Calculations on a neutral Mo vacancy defect (site 1 of 2) in TaWMo$_{2}$S$_{8}$ (space group Pm) (24-atom host supercell, chemical potentials taken from the elemental phases) with PET-OMat-S (machine-learned potential) (remark: doubtful: it includes the strain energy of another functional's geometry) yield a ΔE$_{f}$ of 6.5 eV.